compound & space group & system & theory & remark & result \\
\hline
Rh5Sn7 & I4mm & neutral rhodium vacancy (10-fold site), supercell of 36 atoms, under tin-rich conditions & HSE06 hybrid DFT & doubtful: it includes the strain energy of another functional's geometry & defect formation energy 0.6 eV \\
1T-TiS2 & P-3m1 & Ca substituting for Ti, 1 in 9 & DFT (PBEsol) & - & computed gap between filled and empty levels 0.000 eV \\
Sr2PbSnO6 & P21/c & (010) surface, 11.8 Å film & r2SCAN+rVV10 & - & ionization potential 6.3 eV \\
Sr2AuP & R3m & - & DD-PBE0 & - & computed band gap 1.1 eV \\
YSc6InN8 & C2/m & - & r2SCAN meta-GGA & - & lattice constant a 10.23 Å; lattice constant b 4.589 Å; lattice constant c 9.116 Å \\
Cu2Sb-type manganese aluminum germanide & P4/nmm & titanium incorporated on the manganese sublattice, sublattice concentration 1/8 & PET-OMat-S (machine-learned potential) & - & substitution energy -0.2 eV \\
strontium orthostannate (Sr2SnO4) & P42/ncm & potassium incorporated on the strontium sublattice, sublattice concentration 1/8 & HSE06 hybrid DFT & - & substitution energy 5.3 eV \\
Ca3NSb & P63/mmc & tellurium incorporated on the antimony sublattice, sublattice concentration 1/6 & r2SCAN meta-GGA & - & substitution energy 0.2 eV \\
(110)-oriented VWFe2 surface & P4/mmm & 5.8 Å thick & r2SCAN meta-GGA & doubtful: it includes the strain energy of another functional's geometry & surface energy 2.7 J/m² \\
(001)-oriented Na3NbSe4 surface & I-43m & 14.7 Å thick & PET-OMAD-S (machine-learned potential) & - & surface energy 0.2 J/m² \\
β-molybdenum digermanide & I4/mmm & strontium incorporated on the molybdenum sublattice, sublattice concentration 1/9 & r2SCAN+SOC & - & density of states within about 0.4 eV of the Fermi level 0.268 states/eV per atom \\
Mg4Rh2PtAu & R-3m & (10-10) surface, 3.8 Å film & BEEF-vdW & - & work function 3.9 eV \\
In5Ga2P5As2 & Cm & Sn substituting for In (site 1 of 5), 1 in 15 & DFT-LDA & - & computed gap between filled and empty levels 0.000 eV \\
Ti3Co & Cmcm & neutral interstitial oxygen atom, 24-atom host supercell & DFT (PBEsol) & - & density of states within about 0.4 eV of the Fermi level 1.172 states/eV per atom \\
(11-20)-oriented Ru3Pt2Ni surface & P3m1 & 6.8 Å thick & r2SCAN meta-GGA & - & work function 4.8 eV \\
tantalum digermanide (TaGe2) & P3212 & gallium incorporated on the germanium sublattice, sublattice concentration 1/18 & r2SCAN meta-GGA & - & substitution energy -0.3 eV \\